formula  symmetry  theory  result
PtCo3Si4  Amm2  PBEsol  longest distance from Co to its first shell of neighbours 2.930 Å
beta-CrAsO4  -  PBE+U  volume 12 Å³ per atom
PbIn2O4  Ama2, orthorhombic  MACE-MPA-0 (machine-learned potential)  lowest optical phonon at the zone centre (negative if imaginary) 15.03 cm⁻¹
Ag2CuAl  P4/mmm, tetragonal  EAM (force field)  shear modulus (Hill average) 40.54 GPa; Young's modulus (Hill average) 109.6 GPa; elastic constant C11 155.3 GPa; elastic constant C12 105.7 GPa; elastic constant C13 106.5 GPa; elastic constant C33 156.6 GPa